NaCa2Ta3O10 (space group I-4m2) | r2SCAN+rVV10 | density: 6.08 g/cm³ | energy above competing phases: 79 meV/atom | cohesive energy: 6.85 eV/atom
U2PS (space group R-3m) | r²SCAN | density: 9.95 g/cm³ | cohesive energy: 5.89 eV/atom | states at Fermi level: 0.65 per eV per atom
1T-VS2 | r²SCAN | density: 3.45 g/cm³ | energy above competing phases: 31 meV/atom | cohesive energy: 4.54 eV/atom | states at Fermi level: 0.13 per eV per atom
Be2SiO4 (space group Imma) | r²SCAN | density: 3.66 g/cm³ | energy above competing phases: 213 meV/atom | cohesive energy: 6.17 eV/atom; vs expt.: Be2SiO4 (phenakite, R-3): density 2.98 g/cm³ (298 K)
NaLiMnO3 (space group C2/m) | r2SCAN+U | density: 3.95 g/cm³ | energy above competing phases: 15 meV/atom
CuFeOF3 (space group P-1) | r2SCAN+rVV10 | density: 4.83 g/cm³ | energy above competing phases: 45 meV/atom | cohesive energy: 4.41 eV/atom
RbCuMnF6 (space group C2/m) | r2SCAN+U | density: 3.82 g/cm³ | energy above competing phases: 17 meV/atom
NaInTe2 (space group I4/mcm) | r2SCAN+rVV10 | density: 5.28 g/cm³ | energy above competing phases: -18 meV/atom | cohesive energy: 2.91 eV/atom
RbMnFeCl6 (space group Pmmm) | r2SCAN+U+rVV10 | density: 2.90 g/cm³ | energy above competing phases: 81 meV/atom
LaLu4N5 (space group R-3m) | r²SCAN | density: 10.60 g/cm³ | energy above competing phases: 57 meV/atom | cohesive energy: 6.42 eV/atom
Th3Bi4 (space group I-43d) | r2SCAN+rVV10 | density: 11.45 g/cm³ | energy above competing phases: -98 meV/atom | cohesive energy: 4.99 eV/atom
MoCoNi (space group Pnma) | GGA-PBEsol | density: 10.02 g/cm³ | states at Fermi level: 1.17 per eV per atom